Calculations on a B-on-Zn substitution in ordered Cd0.25Hg0.5Zn0.25Te (P-42m, #111) (1 of 4 replaced) with PET-OMat-S+D3(BJ) (machine-learned potential) yield a ΔE_sub of 2.39 eV.
Calculations on the Ag_Zn defect (site 3 of 3) in Ti2Zn5Sn (Pbam) (1 in 20) with GAM (remark: doubtful: it includes the strain energy of another functional's geometry) yield a ΔE_sub of 0.66 eV.
With r2SCAN, we obtain for Te substituting for Sb in Sc2AsSb (R-3m) (1 in 7) a ΔE_sub of -0.88 eV.
Calculations on the Fe_Rh defect (next to 5 Pt and 7 Rh) in Rh7Pt5 (C2/m) (1 in 21) with PBEsol yield a ΔE_sub of -0.46 eV.
Calculations on the Sb_Si defect in SnSiGe2 (Amm2) (1 in 8) with HSE06 (remark: doubtful: it includes the strain energy of another functional's geometry) yield a ΔE_sub of 0.71 eV.
With r2SCAN, we obtain for the B_C defect in MnCO3 (P2/c) (1 in 6) (remark: not the ground state) a ΔE_sub of -2.27 eV.
Calculations on Bi substituting for Sn (site 3 of 6) in SiSn (Pm) (1 in 12) with vdW-DF2 (remark: doubtful) yield a ΔE_sub of 0.42 eV.
Calculations on the Sb_Te defect in Cu3NbSe3Te (R3m) (1 in 4) with r2SCAN yield a ΔE_sub of 1.62 eV.
Calculations on the B_O defect (next to 1 Ru) in Ba3Ru2BiO9 (P-3m1) (1 in 18) with WC (remark: doubtful: it includes the strain energy of another functional's geometry) yield a ΔE_sub of 5.38 eV.
Calculations on the Ge_Si defect (site 2 of 4) in WSi4C5 (P3m1) (1 in 16) with PBEsol yield a ΔE_sub of 1.33 eV.
With TM, we obtain for the Ga_Be defect (next to 10 Be, 1 Ni and 3 Zn) in Be6NiZn (R-3m) (1 in 24) (remark: doubtful: it includes the strain energy of another functional's geometry) a ΔE_sub of 0.66 eV.
With PBEsol, we obtain for the Au_Ag defect in Ag2ZnIn (I4/mmm) (1 in 16) a ΔE_sub of -0.26 eV.
With SevenNet-l3i5 (machine-learned potential), we obtain for the Ni_Ag defect in Au6Ag (P4/mmm) (1 in 4) a ΔE_sub of 0.42 eV.
With vdW-DF, we obtain for the Ga_Ta defect in 2Ha-TaSe2 (1 in 8) (remark: doubtful: it includes the strain energy of another functional's geometry) a ΔE_sub of 2.58 eV.
With MACE-MPA-0 (machine-learned potential), we obtain for the P_S defect (2-fold site) in Tl4ZrS4 (C2/m) (1 in 12) (remark: doubtful: it includes the strain energy of another functional's geometry) a ΔE_sub of 1.81 eV.
With r2SCAN+rVV10, we obtain for the As_Te defect (next to 1 In and 2 Sc) in ScInTe3 (Cc) (1 in 18) a ΔE_sub of 1.44 eV.